Computed values

BeSi2CN2 [I-4m2] by HSE06 hybrid DFT -> total magnetic moment per atom 0.00 μ_B/atom
SrCaCoN2 [C2/m] by r2SCAN meta-GGA -> average volume per atom 17.1 Å3/atom
Sr<sub>2</sub>Pd<sub>9</sub>Sb<sub>3</sub> [C2/c] by r2SCAN meta-GGA -> bulk modulus B<sub>0</sub> 96 GPa
Si<sub>2</sub>Te<sub>3</sub> [P6<sub>1</sub>22] by AMSET without the carriers' screening of phonons (r²SCAN's bands fitted to HSE06's, with spin-orbit coupling) -> AMSET-calculated electron mobility μ<sub>e</sub> at 600 K 20 cm²/(V s), n-type Seebeck coefficient S (10¹⁹ cm⁻³, 600 K, AMSET) -448 uV/K, second-best-axis μ<sub>n</sub> at 600 K computed with AMSET 19 cm²/(V s), Fröhlich scattering rate for electrons in the pristine material at 600 K 48.3 per ps, fraction of electron scattering due to polar phonons in the pure crystal at 600 K 85 %, electrical conductivity at an electron concentration of 10¹⁹ cm⁻³ and 600 K (AMSET) 19 S/cm
CuPt-ordered Ga<sub>2</sub>AsP by strained cells' stresses (r²SCAN) -> longitudinal modulus used as AMSET input 150 GPa
CaSc<sub>3</sub>O<sub>4</sub> [R-3m], (0001) facet by r2SCAN meta-GGA -> WF 3.55 eV
V<sub>2</sub>O<sub>5</sub> [C2/m], no spin by r²SCAN+rVV10 -> volumetric mass density 3.50 g/cm^3, cohesive energy 5.94 eV/atom [experiment: V2O5 (orthorhombic, Pmmn): density = 3.35 g/cm³ (theoretical density), cohesive energy = 3802 kJ/mol (atomization energy at 0 K)]
Na<sub>5</sub>Tb<sub>4</sub>Si<sub>4</sub>O<sub>16</sub>F [I-4] by r²SCAN, at 300 K with vibrations -> phonon-corrected volume V at 300 K from the r2SCAN meta-GGA 12.27 Å3/atom